Computed values

With PBEsol+D3, we obtain for triclinic Bi3SbO8 [P-1] (remark: doubtful: it includes the strain energy of another functional's geometry) an energy of mixing from BiO2 and SbO2 in the C2/c structure of -97.74 meV/atom.

Calculations on triclinic BiSbO4 [P1] with PBEsol+D3 (remark: doubtful: it includes the strain energy of another functional's geometry) yield an energy of mixing from BiO2 and SbO2 in the C2/c structure of -4.096 meV/atom.